Calculated properties

| Formula | Space group | System | Theory | Remark | Result |
|---|---|---|---|---|---|
| pyrochlore Sc₂Si₂O₇ | - | nickel replacing scandium | r²SCAN with HSE06 band edges | - | (3-/2-) level relative to the valence band maximum 5.63 eV; (3-/2-) level's depth below the conduction band minimum 0.04 eV |
| TiV₂Ir₅ | Pbam | - | r²SCAN with spin–orbit coupling | - | magnetic anisotropy energy (MAE) 0.14 meV per magnetic atom |
| Cu₃Sn₃S₈ | R-3m | - | HSE | - | size of the largest magnetic moment inside any copper atomic sphere 0.50 Bohr magnetons |
| Mn₂Fe(CN)₆ | P-31m | 300 K | r²SCAN | - | lattice thermal conductivity 4.3 W m-1 K-1; κL (isotopically pure) 4.3 W m-1 K-1; lattice thermal conductivity κL for 100 nm grains 3.0 W m-1 K-1; lattice thermal diffusivity 2.0 mm²/s; mode-heat-capacity-weighted average anharmonic linewidth as a percentage of frequency 2.7 |
| Fe₂PdP | Cmcm | - | r²SCAN with spin–orbit coupling | - | magnetic anisotropy constant K 0.42 MJ/m³; magnetic anisotropy energy (MAE) 0.066 meV per magnetic atom |
| Ca₅ZnO₆ | C2/m | chlorine replacing oxygen, 8j site at (0.24, 0.34, 0.75), most favorable growth conditions for the defect | r²SCAN with HSE06 band edges | further charges may be stable | formation energy for EF in the middle of the band gap 1.17 eV |
| MgSiAs₂(001) on top of Ge(100), fit 2 | - | - | r²SCAN+rVV10 | - | interface separation work (W_sep) 1.30 J/m2; dipole at the interface -0.10 eV |
| V2O3(SeO3)2 | P21/c | Mo on V's site, site 4e at 0.04 0.17 0.43, in the growth that favours it most | r²SCAN+rVV10 with HSE06 band edges | further charges may be stable | formation energy for EF in the middle of the band gap -0.46 eV |
| ordered W₀.₅Mo₀.₅S₂ | P-3m1 | - | r²SCAN with spin–orbit coupling | The undoped crystal's own electrons and holes change the coefficient by 10 μV/K or more up to 10¹⁸ per cm³ at 900 K, and the second set's often at heavier doping and lower temperature too. Those values hang on the gap, and on giving electrons and holes the same relaxation time. r2SCAN usually makes a gap too narrow. HSE06 gives these bands a gap of 1.33 eV | intrinsic c-axis conductivity normalised by the relaxation time τ at 600 K 0.00010 ×10¹⁸ per Ω m s; intrinsic c-axis conductivity normalised by the relaxation time τ at 900 K 0.0048 ×10¹⁸ per Ω m s |
| MnPt₁₂Sn₃ | P4/mmm | - | r²SCAN with spin–orbit coupling | - | orbital magnetic moment of manganese with spins along c 0.026 Bohr magnetons; Mn orbital magnetic moment (spin quantization axis along [110]) 0.027 Bohr magnetons |
| SrCuAs(10-12)/Pb₂ZrTiO₆(100) [perovskite (110)] junction | - | - | r²SCAN+rVV10 with HSE06 band edges | this method missed its lab check | ΔEc (SrCuAs relative to Pb₂ZrTiO₆) -0.17 eV |
| a-Al₀.₈Ca₀.₂O₁.₄ on a 1L WSe₂ substrate | - | - | r²SCAN | a learned potential made the glass; this method failed its lab check | ρ (insulator) 2.839 g/cm³; insulator ε∞ 2.676 |